amorphous SiO₂ surface with an OH density of 4.1 nm⁻², reaction O-H* + HfCp(NMe2)3 → O-Hf(C5H5)(NMe2)2* + HNMe2 (HfCp(NMe2)3 = (cyclopentadienyl)tris(dimethylamido)hafnium) at a full inhibitor layer of trimethoxy(propyl)silane (bound by Si(nPr)(OMe)3 + H* → SiC5H13O2* + CH4O; 2.8 per nm²), 10 Pa gas pressure, 1.45 nm² cell
functional: transition-state theory on ωB97M-V//r2SCAN+rVV10
remark: not checked against measurements; a higher saddle may lie on the way; a spectator ligand has slipped on or left its metal; no saddle was found; one patch of a glass that a learned potential made; the products lie above the transition state; the slab has a lower form; with estimated vibrations
base-10 logarithm of the per-site net rate in s⁻¹ at 150 °C, assuming no competing reactions: -29.2
base-10 logarithm of the per-site net rate in s⁻¹ at 250 °C, assuming no competing reactions: -24.4
base-10 logarithm of the per-site net rate in s⁻¹ at 350 °C, assuming no competing reactions: -21.1